First-principles data

* Al4B6O15 (space group R3): DFT-r2SCAN (remark: without LO-TO splitting) ω_max(Γ) 1420 cm-1
* orthorhombic Cu2ZnGeS4: DFT-r2SCAN ΔH_f -0.56 eV atom⁻¹
* La3Cu4As4O2 (space group I4/mmm): DFT-r2SCAN ρ 7.05 g cm⁻³, E_compound − E_competing phases -14 meV/atom, cohesive energy (E_coh) 4.94 eV atom⁻¹, D(E_F) 0.23 per eV per atom
* ThCo2Ni3 (space group Cmmm, orthorhombic): r²SCAN, Reuss's bound at 300 K bulk modulus (Reuss bound) at 300 K calculated with r²SCAN 154.2 GPa